| Compound | System | Method | Remark | Segregation energy from the film's middle (negative if favorable) [eV per Ge] |
|---|---|---|---|---|
| unsupported 6-cation-layer Hf0.5Zr0.5O2 (-111) slab cleaved from the monoclinic P21/c phase | Hf and Zr in alternate planes, bare, doped with 1 Ge for Hf per 44 Å² cell, dopants in the outermost cation layer | r²SCAN on r²SCAN+rVV10 geometries | the same calculation in r2SCAN+rVV10 missed its lab check | -0.603 |